Relaxed structures from a DFT study of an O vacancy near the interface of Al2O3 on In-terminated InP(001)

They can include metastable forms and reference structures, such as a clean host or a free molecule. Learned potentials proposed many of the starting structures, and made any amorphous part.

A periodic cell (Al58H2In56O97P48, charge +2), relaxed in r2SCAN:
261
Lattice="11.8136 0 0 0 11.8136 0 0.3338 0.4991 31.6408" pbc="T T T"
In 6.436 5.71 0.023
O 7.892 10.717 0.103
In 0.453 0.148 0.184
In 2.772 3.206 0.168
In 9.056 3.153 0.342
In 6.104 11.82 0.496
In 9.115 9.043 0.65
In 2.962 9.138 1.067
P 4.54 4.65 1.468
P 10.532 4.798 1.547
P 7.474 1.743 1.714
P 1.413 7.344 1.69
P 7.464 7.441 1.655
P 1.565 1.727 1.838
P 10.654 10.631 1.793
P 4.616 10.629 2.098
In 5.937 3.233 3.144
In 3.106 6.022 3.135
In 9.009 0.213 3.175
In 0.039 3.254 3.167
In 8.992 6.049 3.178
In 6.108 8.945 3.313
In 0.098 9.005 3.269
In 3.01 0.333 3.404
P 10.423 1.735 4.662
P 4.582 1.77 4.745
P 1.603 4.625 4.662
P 7.465 4.631 4.653
P 4.5 7.536 4.673
P 10.416 7.543 4.7
P 1.585 10.504 4.725
P 7.561 10.53 4.675
In 0.077 0.222 6.151
In 6.047 0.197 6.161
In 3.047 3.189 6.216
In 8.933 3.161 6.171
In 0.132 6.102 6.17
In 6.012 6.098 6.175
In 3.076 9.053 6.202
In 8.991 9.06 6.2
P 1.566 1.681 7.641
P 10.435 4.635 7.629
P 7.474 7.598 7.642
P 4.549 10.551 7.641
P 7.487 1.68 7.662
P 4.533 4.654 7.67
P 1.579 7.592 7.659
P 10.444 10.559 7.654
In 3.05 0.209 9.127
In 6.005 3.167 9.142
In 11.898 3.157 9.132
In 3.054 6.122 9.149
In 8.968 6.125 9.118
In 0.096 9.075 9.137
In 6.005 9.072 9.144
In 8.966 0.208 9.15
P 4.513 1.7 10.605
P 10.438 1.684 10.627
P 1.546 4.663 10.602
P 7.485 4.664 10.6
P 4.537 7.582 10.622
P 10.434 7.593 10.613
P 7.481 10.546 10.617
P 1.551 10.566 10.608
In 3.006 9.046 12.046
In 6.02 0.247 12.079
In 11.895 0.205 12.139
In 3.022 3.188 12.066
In 8.966 3.196 12.074
In 6.029 6.127 12.124
In 11.897 6.123 12.126
In 8.946 9.056 12.096
P 4.5 10.531 13.455
P 1.535 1.761 13.572
P 7.489 1.752 13.551
P 4.512 4.639 13.56
P 10.426 4.635 13.61
P 1.542 7.629 13.604
P 7.525 7.575 13.633
P 10.377 10.535 13.601
In 3.059 12.034 14.894
In 3.033 6.111 15.02
In 6.014 9.162 14.96
In 8.938 0.279 15.052
In 5.967 3.162 15.056
In 11.858 3.171 15.147
In 11.797 9.022 15.109
In 8.982 6.062 15.156
P 4.646 1.464 16.447
P 4.611 7.59 16.435
P 1.436 10.732 16.378
P 7.298 10.764 16.468
P 10.423 1.635 16.649
P 7.448 4.566 16.626
P 1.579 4.691 16.559
P 10.509 7.445 16.738
In 2.973 9.111 17.484
In 8.832 9.118 17.545
In 3.023 2.914 17.626
In 6.338 6.437 17.926
In 8.851 2.976 18.149
In 0.34 0.426 18.182
In 0.49 6.152 18.411
O 1.497 7.943 18.414
In 6.023 0.352 18.453
O 7.29 8.115 18.596
O 1.494 2.039 18.808
O 7.764 1.399 19.146
O 4.376 3.315 19.153
H 9.611 4.028 19.296
O 2.636 10.151 19.347
O 8.6 10.238 19.378
O 3.318 5.998 19.674
O 4.279 0.682 19.785
Al 1.276 8.994 19.79
O 5.588 10.245 19.827
O 0.662 4.626 19.919
O 6.019 5.842 19.943
Al 7.103 9.306 19.902
Al 4.548 4.833 19.967
O 11.378 9.357 20.017
O 11.511 11.801 20.117
Al 1.072 2.943 20.245
Al 10.07 10.667 20.329
Al 3.932 10.847 20.349
Al 4.328 2.25 20.73
O 11.724 6.997 20.695
Al 7.932 1.427 20.948
O 11.368 2.488 21.036
O 6.208 2.168 21.119
Al 3.034 6.834 21.131
O 2.236 8.361 21.166
O 2.518 2.961 21.285
O 9.497 0.467 21.36
Al 0.418 5.526 21.404
O 7.131 8.244 21.376
Al 6.16 6.733 21.498
Al 10.929 8.372 21.536
O 4.72 4.023 21.554
O 8.484 3.076 21.701
O 9.537 9.596 21.663
Al 11.328 0.805 21.79
Al 10.208 3.288 22.141
Al 6.629 3.679 22.093
O 4.501 6.968 22.13
O 3.126 10.683 22.056
O 7.261 11.962 22.139
O 2.085 5.672 22.174
O 4.213 1.237 22.353
O 10.904 4.914 22.422
O 6.887 5.449 22.514
O 1.161 0.93 22.593
Al 3.023 4.092 22.616
O 9.811 7.414 22.684
Al 8.411 8.591 22.678
O 0.291 9.104 22.715
Al 2.114 9.28 22.704
Al 5.898 1.092 22.765
Al 2.801 0.397 22.992
Al 8.894 11.522 23.011
O 10.78 11.516 23.294
O 10.899 2.375 23.5
O 6.441 2.698 23.565
Al 10.233 6.035 23.66
O 4.157 4.796 23.8
O 1.543 3.778 23.933
Al 3.769 6.592 23.862
O 2.802 8.094 23.877
O 8.447 9.995 23.881
Al 0.938 2.079 24
O 7.491 7.707 24.012
Al 11.725 10.254 24.02
O 8.733 1.129 24.175
Al 7.279 5.988 24.168
O 8.91 5.168 24.442
O 1.704 10.287 24.369
O 6.043 0.439 24.551
O 2.686 1.282 24.553
O 11.652 6.39 24.699
Al 7.219 1.731 24.78
O 5.157 6.812 24.943
Al 1.132 5.183 24.997
Al 10.213 1.644 25.078
Al 8.028 8.97 25.272
O 6.721 4.832 25.415
Al 4.953 4.894 25.383
O 2.698 5.851 25.425
Al 2.312 8.924 25.384
O 11.972 1.475 25.472
O 10.953 9.568 25.456
O 6.21 9.565 25.593
O 9.336 7.596 25.739
Al 8.359 4.103 25.859
Al 11.255 7.8 25.948
Al 5.914 11.263 26.007
Al 3.514 1.49 26.09
O 9.995 3.244 26.058
Al 5.231 8.181 26.092
O 4.135 3.28 26.167
O 7.582 2.491 26.291
O 9.616 0.456 26.488
O 1.172 8.171 26.526
O 3.613 8.766 26.525
O 4.439 11.91 26.704
O 1.047 4.693 26.782
Al 10.181 10.539 26.841
Al 2.844 4.652 26.916
O 8.467 9.726 26.881
Al 0.597 1.112 27.096
O 4.537 5.392 27.138
Al 9.21 6.657 27.202
O 10.949 6.651 27.337
O 6.386 7.51 27.306
O 11.959 11.274 27.311
O 2.256 1.586 27.367
O 8.676 4.998 27.45
O 6.829 12.019 27.397
Al 8.308 1.206 27.535
Al 10.301 3.389 27.799
Al 4.851 3.693 27.991
Al 2.345 8.081 28.046
Al 0.36 5.714 28.098
O 11.309 1.968 28.216
Al 7.429 8.892 28.172
O 10.73 9.433 28.309
Al 5.447 6.376 28.384
O 4.893 2.063 28.504
O 3.115 3.852 28.525
Al 5.308 12.125 28.529
O 8.768 2.81 28.608
O 8.641 7.474 28.594
O 5.899 9.741 28.634
O 6.174 4.658 28.743
O 3.945 7.483 28.7
Al 12.11 10.4 28.804
O 11.291 4.424 28.948
Al 3.043 1.96 29.002
Al 7.879 4.322 28.987
O 1.304 6.849 29.021
O 1.893 9.638 28.958
O 9.039 12.192 29.076
O 3.63 12.007 29.339
Al 9.755 8.529 29.443
Al 10.55 1.102 29.592
Al 5.021 8.583 29.612
O 8.332 9.568 29.69
O 6.041 7.158 29.97
Al 2.95 10.604 30.047
Al 7.912 11.222 30.018
O 11.628 11.591 30.041
O 6.363 12.072 30.049
O 1.621 2.103 30.115
Al 0.424 3.403 30.156
O 8.151 4.821 30.66
O 4.099 9.458 30.75
O 10.824 2.411 30.834
H 4.175 2.774 30.763
O 10.637 8.153 30.897
O 1.284 4.669 31.054
In 0.509 6.708 31.294
O 2.13 10.942 31.538

A periodic cell (Al58H2In56O97P48, charge +2), relaxed in HSE06:
261
Lattice="11.8136 0 0 0 11.8136 0 0.3338 0.4991 31.6408" pbc="T T T"
In 6.4 5.742 0.049
O 7.802 10.622 0.04
In 0.392 0.142 0.179
In 0.324 6.016 0.184
In 2.849 3.103 0.34
In 9.026 3.138 0.337
In 6.111 11.811 0.484
In 9.035 9.183 0.925
In 2.937 9.155 1.068
P 4.549 4.665 1.57
P 10.45 4.728 1.706
P 7.473 1.722 1.752
P 7.409 7.452 1.77
P 1.534 1.647 1.916
P 1.476 7.416 1.962
P 10.644 10.746 1.961
P 4.605 10.632 2.102
In 5.951 3.22 3.194
In 8.989 0.283 3.316
In 0.051 3.206 3.255
In 3.161 6.027 3.288
In 8.934 6.079 3.279
In 6.057 8.957 3.379
In 0.065 9.081 3.408
In 3.012 0.297 3.462
P 1.599 4.613 4.733
P 7.45 4.615 4.736
P 7.526 10.541 4.739
P 4.572 1.762 4.788
P 10.418 1.766 4.792
P 4.513 7.557 4.803
P 10.392 7.557 4.777
P 1.594 10.522 4.841
In 0.074 0.232 6.237
In 6.025 0.205 6.218
In 0.119 6.102 6.216
In 3.045 3.174 6.266
In 8.92 3.185 6.266
In 6.017 6.094 6.253
In 3.062 9.053 6.298
In 8.958 9.071 6.257
P 1.562 1.691 7.709
P 7.467 1.683 7.72
P 4.519 4.649 7.72
P 10.428 4.656 7.699
P 1.556 7.584 7.72
P 7.468 7.602 7.71
P 4.539 10.562 7.709
P 10.424 10.559 7.705
In 3.036 0.212 9.177
In 8.948 0.21 9.187
In 5.988 3.168 9.184
In 11.889 3.166 9.176
In 3.039 6.115 9.186
In 8.959 6.135 9.172
In 5.991 9.074 9.188
In 11.888 9.076 9.174
P 4.499 1.703 10.643
P 1.535 4.665 10.643
P 7.469 4.666 10.633
P 1.53 10.565 10.64
P 10.423 1.687 10.654
P 4.517 7.584 10.652
P 10.423 7.602 10.656
P 7.466 10.549 10.651
In 6.003 0.247 12.095
In 3.006 3.183 12.087
In 8.948 3.193 12.088
In 6.007 6.128 12.136
In 11.885 6.127 12.142
In 2.985 9.046 12.062
In 8.928 9.061 12.113
In 11.877 0.209 12.152
P 4.475 10.539 13.462
P 7.471 1.749 13.56
P 1.518 1.758 13.586
P 4.494 4.638 13.567
P 10.413 4.634 13.609
P 1.528 7.628 13.619
P 7.504 7.579 13.635
P 10.356 10.542 13.609
In 5.989 9.164 14.94
In 3.04 12.036 14.9
In 8.913 0.273 15.048
In 5.949 3.161 15.042
In 3.008 6.095 15.015
In 11.846 3.179 15.136
In 8.96 6.056 15.127
In 11.778 9.03 15.09
P 4.619 1.484 16.441
P 4.598 7.58 16.4
P 1.414 10.725 16.368
P 7.261 10.763 16.455
P 10.396 1.648 16.622
P 7.436 4.565 16.596
P 1.551 4.692 16.559
P 10.472 7.454 16.7
In 2.952 9.083 17.428
In 8.782 9.101 17.504
In 3.003 2.93 17.631
In 6.312 6.424 17.882
In 0.306 0.45 18.127
In 8.823 2.978 18.118
In 6.002 0.371 18.419
In 0.394 6.165 18.364
O 1.491 7.911 18.38
O 7.259 8.094 18.58
O 1.485 2.02 18.793
O 7.73 1.41 19.121
O 4.369 3.286 19.161
H 9.574 4.011 19.282
O 2.663 10.127 19.292
O 8.596 10.216 19.333
O 3.422 6 19.572
Al 1.281 9.009 19.715
O 4.284 0.668 19.769
O 5.596 10.237 19.823
O 0.63 4.597 19.853
O 6.089 5.752 19.893
Al 7.102 9.301 19.871
Al 4.582 4.798 19.955
O 11.396 9.343 19.983
O 11.488 11.779 20.05
Al 1.067 2.931 20.226
Al 10.064 10.629 20.287
Al 3.939 10.833 20.31
O 11.628 6.94 20.597
Al 4.293 2.235 20.725
Al 7.922 1.428 20.915
O 11.367 2.458 21.034
Al 3.029 6.825 20.997
O 6.185 2.187 21.098
O 2.214 8.339 21.088
O 2.527 2.969 21.247
O 9.481 0.439 21.309
Al 0.382 5.503 21.329
O 7.152 8.218 21.344
Al 6.228 6.697 21.39
Al 10.919 8.323 21.474
O 4.704 4.06 21.588
O 9.532 9.512 21.581
Al 11.331 0.754 21.716
O 8.482 3.062 21.678
O 2.065 5.685 22.009
O 4.556 7.044 21.966
O 3.104 10.673 22.002
Al 10.206 3.256 22.133
Al 6.634 3.683 22.068
O 7.261 11.99 22.123
O 4.204 1.213 22.336
O 10.885 4.893 22.375
O 6.899 5.461 22.485
O 1.143 0.926 22.553
Al 2.978 4.161 22.579
Al 8.422 8.553 22.637
Al 2.081 9.271 22.606
Al 5.893 1.119 22.73
O 9.819 7.381 22.702
O 0.278 9.041 22.657
Al 2.776 0.387 22.964
Al 8.895 11.54 22.981
O 10.78 11.463 23.186
O 10.888 2.422 23.538
O 6.442 2.708 23.526
Al 10.251 5.978 23.65
Al 3.982 6.78 23.645
O 1.561 3.774 23.81
O 4.006 5.02 23.815
O 2.796 8.076 23.787
O 8.456 9.966 23.808
Al 11.687 10.2 23.943
Al 0.914 2.074 23.966
O 7.522 7.689 24.053
O 8.771 1.123 24.157
Al 7.312 5.944 24.157
O 1.677 10.278 24.253
O 6.079 0.461 24.5
O 2.658 1.263 24.531
O 8.905 5.17 24.482
Al 7.261 1.761 24.719
O 11.692 6.332 24.663
Al 1.114 5.049 25.028
O 5.042 6.961 25.016
Al 10.192 1.716 25.134
Al 2.277 8.94 25.248
Al 8.219 8.92 25.23
O 11.955 1.432 25.44
O 6.595 4.867 25.351
O 10.978 9.51 25.409
Al 4.752 5.026 25.48
O 2.554 5.659 25.818
O 6.262 9.65 25.838
O 9.382 7.583 25.883
Al 8.287 4.14 25.971
Al 11.319 7.707 25.95
Al 5.89 11.392 25.97
Al 3.472 1.541 26.073
O 9.98 3.343 26.108
O 7.575 2.484 26.245
O 3.979 3.312 26.171
Al 5.207 8.254 26.184
O 3.592 8.983 26.393
O 9.638 0.529 26.508
O 0.851 4.025 26.527
O 1.225 8.213 26.5
O 8.556 9.828 26.717
O 4.446 12.011 26.669
Al 10.232 10.59 26.809
Al 2.589 4.33 26.984
Al 0.602 1.064 27.065
O 4.655 5.375 27.243
O 11.098 6.393 27.209
Al 9.291 6.607 27.317
O 11.956 11.239 27.299
O 2.243 1.561 27.372
Al 11.167 3.65 27.399
O 6.377 7.716 27.449
O 6.887 11.893 27.417
O 8.405 5.122 27.493
Al 8.318 1.293 27.59
Al 7.07 9.597 27.724
Al 2.525 8.426 27.796
O 11.39 2.046 28.15
Al 4.813 3.762 28.134
O 10.643 9.484 28.303
Al 5.493 6.408 28.443
O 4.853 2.07 28.504
O 5.492 10.023 28.519
O 3.044 3.826 28.609
O 3.887 7.608 28.581
Al 5.247 12.071 28.564
O 8.474 2.708 28.717
O 1.868 9.71 28.89
Al 12.026 10.421 28.856
Al 3.015 1.933 29.024
O 11.387 4.494 29.017
O 6.105 4.694 28.99
Al 11.261 6.282 28.959
O 9.544 7.028 29.019
Al 7.829 4.266 29.061
O 9.1 12.148 29.07
O 8.005 9.566 29.288
O 3.582 12.023 29.378
Al 10.534 1.254 29.515
Al 9.581 8.731 29.504
Al 4.981 8.669 29.559
O 0.615 7.07 29.881
O 5.926 7.232 30.028
Al 7.91 11.223 29.965
O 11.635 11.727 29.99
O 6.362 12.08 30.041
Al 2.895 10.616 30.065
O 1.627 2.11 30.161
Al 0.495 3.463 30.247
O 8.137 4.851 30.734
O 10.831 2.484 30.831
O 4.039 9.455 30.752
H 4.239 2.747 30.874
O 10.312 8.835 31.021
O 1.384 4.566 31.302
O 2.051 10.909 31.546

A periodic cell (Al58H2In56O97P48, charge +1, net moment 1 μB), relaxed in HSE06:
261
Lattice="11.8136 0 0 0 11.8136 0 0.3338 0.4991 31.6408" pbc="T T T"
In 0.476 0.144 0.146
In 11.795 6.23 0.053
O 7.918 10.782 0.108
In 8.978 3.13 0.191
In 2.8 3.26 0.29
In 6.107 11.815 0.502
In 9.026 9.125 0.814
In 2.925 9.098 1.035
P 4.536 4.728 1.58
P 10.373 4.724 1.63
P 7.455 1.769 1.715
P 7.359 7.47 1.72
P 1.553 1.7 1.862
P 1.388 7.409 1.899
P 10.649 10.7 1.859
P 4.568 10.616 2.072
In 8.991 0.27 3.206
In 11.829 3.228 3.179
In 5.934 3.256 3.168
In 8.895 6.088 3.223
In 3.095 6.064 3.254
In 2.996 0.318 3.418
In 6.031 8.97 3.358
In 0.066 9.088 3.367
P 10.395 1.764 4.723
P 1.558 4.619 4.698
P 7.428 4.643 4.721
P 10.366 7.568 4.732
P 7.522 10.56 4.69
P 4.559 1.776 4.757
P 4.473 7.575 4.781
P 1.572 10.551 4.812
In 6.018 0.217 6.181
In 11.862 0.256 6.203
In 3.02 3.186 6.23
In 8.909 3.187 6.218
In 0.087 6.115 6.183
In 5.984 6.114 6.233
In 8.941 9.083 6.219
In 3.038 9.081 6.275
P 1.542 1.704 7.689
P 7.457 1.695 7.694
P 4.493 4.656 7.701
P 10.409 4.659 7.674
P 1.534 7.597 7.694
P 7.449 7.619 7.688
P 4.529 10.58 7.689
P 10.406 10.572 7.681
In 3.022 0.227 9.161
In 8.934 0.222 9.172
In 5.973 3.177 9.165
In 11.873 3.18 9.163
In 3.018 6.13 9.169
In 8.94 6.144 9.151
In 5.976 9.089 9.175
In 11.87 9.088 9.158
P 4.487 1.714 10.636
P 10.411 1.697 10.647
P 1.52 4.677 10.637
P 7.456 4.673 10.623
P 4.503 7.592 10.641
P 10.408 7.607 10.645
P 1.52 10.573 10.629
P 7.454 10.56 10.646
In 5.991 0.256 12.099
In 2.996 3.197 12.089
In 8.938 3.204 12.09
In 5.996 6.135 12.134
In 11.871 6.137 12.147
In 2.975 9.055 12.062
In 8.918 9.068 12.114
In 11.868 0.218 12.15
P 4.468 10.541 13.47
P 1.508 1.768 13.588
P 7.462 1.759 13.565
P 4.488 4.646 13.575
P 10.4 4.644 13.622
P 1.522 7.634 13.624
P 7.496 7.581 13.638
P 10.354 10.545 13.61
In 3.035 0.234 14.91
In 3.007 6.108 15.035
In 5.984 9.161 14.958
In 8.908 0.278 15.053
In 5.942 3.169 15.065
In 11.771 9.032 15.112
In 11.838 3.188 15.155
In 8.955 6.071 15.159
P 4.6 7.581 16.434
P 1.411 10.735 16.378
P 4.629 1.472 16.454
P 7.272 10.755 16.462
P 10.388 1.649 16.634
P 7.424 4.575 16.628
P 1.562 4.689 16.579
P 10.486 7.45 16.727
In 2.953 9.1 17.451
In 8.794 9.099 17.533
In 3.02 2.92 17.653
In 6.308 6.423 17.953
In 8.811 2.966 18.148
In 0.295 0.443 18.155
In 6.021 0.336 18.449
In 0.465 6.151 18.433
O 1.476 7.937 18.374
O 7.278 8.092 18.604
O 1.472 2.027 18.784
O 7.732 1.397 19.152
O 4.384 3.304 19.168
H 9.567 4.008 19.299
O 2.669 10.119 19.317
O 8.595 10.218 19.351
O 3.304 5.968 19.682
Al 1.288 8.991 19.75
O 4.297 0.664 19.773
O 5.608 10.238 19.82
O 0.633 4.588 19.906
Al 7.108 9.281 19.913
Al 4.531 4.811 20.003
O 6.002 5.819 19.959
O 11.402 9.345 20.009
O 11.478 11.79 20.076
Al 1.066 2.913 20.239
Al 10.06 10.639 20.317
Al 3.95 10.828 20.331
O 11.67 6.936 20.629
Al 4.331 2.224 20.742
Al 7.913 1.419 20.959
O 11.364 2.46 21.035
O 6.202 2.182 21.135
Al 3.008 6.79 21.145
O 2.211 8.32 21.118
O 2.532 2.92 21.239
O 9.475 0.439 21.341
Al 0.373 5.487 21.387
O 7.101 8.219 21.389
Al 6.131 6.706 21.522
Al 10.919 8.327 21.494
O 4.688 4.011 21.596
O 9.518 9.521 21.594
O 8.483 3.058 21.711
Al 11.321 0.773 21.773
O 3.123 10.645 22.01
Al 6.643 3.672 22.121
O 2.035 5.635 22.147
O 4.468 6.9 22.136
Al 10.207 3.251 22.155
O 7.252 11.971 22.16
O 4.223 1.181 22.351
O 10.877 4.886 22.433
O 6.857 5.44 22.549
O 1.173 0.891 22.56
Al 2.994 4.062 22.59
Al 2.091 9.25 22.637
O 9.812 7.381 22.653
Al 8.42 8.559 22.67
O 0.275 9.042 22.688
Al 5.897 1.085 22.814
Al 8.895 11.531 23.014
Al 2.802 12.153 22.984
O 10.787 11.461 23.216
O 10.907 2.326 23.494
O 6.431 2.691 23.581
Al 10.185 6.021 23.669
O 1.547 3.708 23.791
O 2.792 8.067 23.801
O 8.499 9.976 23.85
O 4.065 4.753 23.877
Al 3.76 6.555 23.933
Al 0.946 2.023 23.966
O 7.559 7.703 24.042
Al 11.693 10.202 23.98
O 8.759 1.12 24.169
Al 7.19 6.007 24.233
O 1.692 10.282 24.272
O 8.865 5.189 24.46
O 6.08 0.451 24.6
O 2.713 1.206 24.552
O 11.625 6.356 24.68
Al 7.258 1.75 24.796
Al 1.082 5.081 24.873
O 5.211 6.876 24.858
Al 10.209 1.666 25.123
Al 2.31 8.93 25.255
Al 8.115 8.965 25.275
O 11.99 1.438 25.443
Al 4.969 4.563 25.377
O 6.704 4.798 25.431
O 2.515 5.922 25.419
O 10.963 9.549 25.452
O 6.299 9.592 25.585
O 9.397 7.578 25.809
Al 8.43 4.149 25.93
Al 11.281 7.765 25.945
O 10.117 3.337 26.03
Al 5.31 8.208 26.012
Al 3.615 1.399 26.071
O 4.509 2.989 26.127
Al 6.015 11.272 26.073
O 7.729 2.517 26.249
O 3.658 8.849 26.368
O 9.647 0.49 26.504
O 0.926 4.291 26.48
O 1.219 8.258 26.495
O 4.51 11.844 26.761
O 8.497 9.743 26.87
Al 10.188 10.559 26.878
Al 0.688 0.999 27.026
O 4.427 5.333 27
Al 2.571 5.023 27.075
O 2.33 1.456 27.328
Al 11.314 3.604 27.306
Al 9.281 6.666 27.302
O 6.381 7.501 27.27
O 11.969 11.209 27.278
O 11.058 6.64 27.381
O 6.882 12.082 27.448
O 8.595 5.077 27.471
Al 8.356 1.32 27.602
Al 2.552 8.357 27.778
Al 4.757 3.647 27.885
O 11.481 2.017 28.086
Al 7.422 8.922 28.156
Al 5.426 6.318 28.263
O 3.013 3.826 28.37
O 10.71 9.484 28.412
Al 0.429 6.104 28.542
O 4.833 2.089 28.613
O 6.088 4.644 28.629
O 3.887 7.488 28.567
O 8.673 7.544 28.638
O 5.832 9.695 28.563
Al 5.329 12.171 28.561
O 8.491 2.708 28.753
O 1.963 9.711 28.839
Al 0.313 10.419 28.821
Al 7.809 4.274 28.931
O 11.637 4.471 28.885
Al 3.022 1.927 28.965
O 9.177 12.178 29.061
O 3.657 11.998 29.384
Al 10.625 1.257 29.469
Al 4.99 8.535 29.552
Al 9.687 8.642 29.567
O 8.224 9.648 29.651
O 0.753 7.201 29.777
O 5.93 7.081 29.919
Al 2.975 10.586 30.035
Al 7.983 11.318 30.01
O 11.719 11.726 29.968
O 1.688 2.136 30.146
O 6.389 12.075 30.068
Al 0.549 3.485 30.226
O 8.055 4.857 30.627
O 4.07 9.38 30.725
O 10.865 2.524 30.754
H 4.244 3.001 30.827
O 10.358 8.334 31.131
O 1.314 4.672 31.269
O 2.091 10.878 31.5
In 6.716 6.23 31.635
